Simulation summary

Within r2SCAN, IrNi2Cu2 (space group I4/mmm, #139) is found to have a net magnetization of 0.3 μB per atom.
cubic BaTiO3 (space group Pm-3m) was studied in PBE, where its theoretical electronic band gap equals 1.7 eV. Experiment gives it a band gap of 3.41 eV (thermal gap from high-temperature equilibrium conductivity (above 600 C), conductivity minimum vs PO2).
Hf2NbO6 (space group P-3m1, #164) was studied in MACE-MPA-0 (machine-learned potential), where its G_Hill equals 101.1 GPa, its aggregate Young's modulus Y (VRH) equals 269.9 GPa, its elastic stiffness constant C11 equals 414.0 GPa, its elastic stiffness constant C12 equals 180.4 GPa, its elastic stiffness constant C13 equals 234.0 GPa and its elastic stiffness constant C33 equals 324.6 GPa.
TiVFe2 (space group P4/mmm, #123) was studied in LDA, where its net magnetization equals 0.1 μB per atom.
Within PBEsol, delta-TiH2 is found to have a density of electronic states g(E) within roughly 0.2 eV on either side of the Fermi level of 0.563 states/eV per atom and an avg. Fermi velocity vF of 1.952 10⁵ m/s.
Within PBEsol, rock-salt HfC is found to have an atomic volume of 12 Å^3/atom.
Within PBEsol, Si2CGe (space group Cm) (+1.2% biaxial strain in the (010) plane) is found to have an atomic volume of 15 Å^3/atom.
Cd3Cu3P4 (space group P-42m, #111) (P = 2 GPa) was studied in r2SCAN (remark: doubtful), where its density of electronic states g(E) within roughly 0.2 eV on either side of the Fermi level equals 0.498 states/eV per atom.
Within PBE, PbCd5S2Se4 (space group Cm, #8) (uniaxially strained by +1.5% along [010]) is found to have a theoretical electronic band gap of 0.7 eV.
SiSSe (space group P3m1, #156) (constrained to the GeSSe lattice) was studied in PBE0, where its theoretical lowest direct bandgap equals 2.877 eV.
Ta3WC4 (space group Pmmm) was studied in PBEsol, where its atomic volume equals 11 Å^3/atom.
Within LAK, Ti8Al4CN3 (space group P-3m1) (+1% biaxial strain in the (0001) plane) is found to have a density of electronic states g(E) within roughly 0.4 eV on either side of the Fermi level of 0.416 states/eV per atom.
Within PBEsol+D3, ordered BaS0.5Te0.5 (space group R-3m, #166) (+1.5% equibiaxial strain in (0001)) is found to have a ΔE vs. the undeformed cell of 2.644 meV/atom and a direction-averaged in-plane stress σip (positive for tension) of 0.813 GPa.
Within PBEsol, In2AlN2As (space group Pm, #6) (-1.6% equibiaxial strain in (010)) is found to have an atomic volume of 17 Å^3/atom.
Within WC, Mo2CoNiSi2 (space group R-3m, #166) is found to have a theoretical electronic band gap of 0.0 eV.
IrRhCo8 (space group P3m1, #156) (+1.5% equibiaxial strain in (0001)) was studied in PBE, where its density of electronic states g(E) within roughly 0.2 eV on either side of the Fermi level equals 1.105 states/eV per atom, its spin polarization near EF equals -36.01 %, its largest atomic spin magnetic moment equals 1.831 μ_B, its ΔE vs. the undeformed cell equals 7.401 meV/atom and its direction-averaged in-plane stress σip (positive for tension) equals 6.596 GPa.
PbTiS3 (space group R3m, #160) (uniaxially strained by +3% along [11-20]) was studied in rev-vdW-DF2, where its ΔE vs. the undeformed cell equals 4.564 meV/atom and its stress along the uniaxial loading direction (positive for tension) equals 2.231 GPa.
Within LDA, TiTaAl2 (space group C2/m, #12) (uniaxially strained by -1.5% along [010]) is found to have an atomic volume of 16 Å^3/atom.
Within rVV10, GeGa2Te4 (space group R-3m, #166) is found to have a density of electronic states g(E) within roughly 0.2 eV on either side of the Fermi level of 0.430 states/eV per atom.
Within CHGNet 0.3.0 (machine-learned potential), CaCoCO2 (space group P4/mmm) is found to have an incompressibility of 145 GPa.
GaAlNP (space group P3m1) was studied in LDA, where its formation energy equals -0.6 eV/atom.
AlBN2 (space group P-3m1) (at 8 GPa) was studied in rev-vdW-DF2, where its atomic volume equals 10 Å^3/atom.
Within GW (G₀W₀@PBEsol), ordered Si0.5Ge0.5 (space group P3m1, #156) is found to have a theoretical electronic band gap of 1.0 eV. Experiment gives Si0.5Ge0.5 (alloy, amorphous) an optical gap of 1.43 eV (film, hydrogenated a-Si,Ge:H, about 50 at.% Ge, magnetron sputtered, Tauc plot).
LiFeF4 (space group I41/amd) (at 7.5 GPa) was studied in r2SCANh (remark: not the ground state), where its theoretical electronic band gap equals 3.5 eV.
Se (space group P3_121, #152) (uniaxial [11-20] strain of +2%, laterally clamped) was studied in PBE+D3(BJ), where its average electron effective mass equals 0.11 m_e.
Within PBEsol, Li2Nb2O3Te3 (space group R3, #146) is found to have a unit-cell edge length a of 5.857 Å, a c lattice constant of 18.36 Å, a mass density of 5.758 g/cc and an average nearest-neighbor distance of 2.248 Å.
HfZrN2 (space group P-3m1) (on the lattice of HfMoN2) was studied in HSE06, where its theoretical electronic band gap equals 0.0 eV.
Within LDA, L12 Pt3Mn is found to have a density of electronic states g(E) within roughly 0.2 eV on either side of the Fermi level of 0.893 states/eV per atom, a spin polarization near EF of 29.41 % and a largest atomic spin magnetic moment of 3.571 μ_B. Experiment gives it an ordered moment of 3.64 μB (Cu3Au type, for Mn, ordered state).
ScPb2NbO6 (space group Pmm2, #25) (uniaxially strained by -0.8% along [010]) was studied in r2SCAN, where its atomic volume equals 14 Å^3/atom.
Within PBEsol, FeNbO2Se2 (space group Cmmm, #65) (remark: not the ground state) is found to have a net magnetization of 0.6 μB per atom.
Within PBE, HfTi3O8 (space group Cmmm) is found to have a unit-cell edge length a of 6.622 Å, a lattice parameter b of 6.666 Å, a c lattice constant of 6.078 Å, a mass density of 5.571 g/cc and an average nearest-neighbor distance of 1.976 Å.
ordered Hg0.5Zn0.5Te (space group R3m, #160) was studied in PBE, where its lowest zone-centre optic mode frequency (negative when imaginary) equals 40.93 cm-1.